Simulation summary

DD-RSH-CAM predicts that an Ag_Zr center in monoclinic zirconium dioxide (P21/c, no. 14) has a closest silver–oxygen distance, charge state -2 of 2.07 angstrom, an off-center displacement of Ag (charge state -2) of 0.52 angstrom, a closest silver–oxygen distance, charge state -3 of 2.27 angstrom and an off-center displacement of Ag (charge state -3) of 0.12 angstrom.

rev-vdW-DF2 predicts that the Mo2N(001) slab (β phase, Mo/N termination) with MoO2(HBr)(NH2)Br adsorbed (remark: some starts fell apart, so it may be short-lived) has a shortest adsorbate-surface Mo-Mo bond length of 2.69 angstrom, a closest Br(ads)–Mo(surf) contact of 2.64 angstrom, a closest N(ads)–Mo(surf) contact of 2.15 angstrom, a closest O(ads)–Mo(surf) contact of 1.98 angstrom, a maximum Mo–Br bond distance in the adsorbate of 2.99 angstrom and an intramolecular Br–H bond length of the adsorbed species of 1.44 angstrom.